Calculations on Ca2Cu2GePd5 (space group P4/mbm) with r2SCAN yield a plasma frequency of 3.53 eV, a rms Fermi velocity of 4.96 ×10⁵ m/s, a resistivity times mean free path of 20.9 ×10⁻¹⁶ Ω m², a lowest plasma frequency of 2.93 eV, a highest plasma frequency of 4.50 eV and a resistivity times mean free path along best axis of 14.4 ×10⁻¹⁶ Ω m².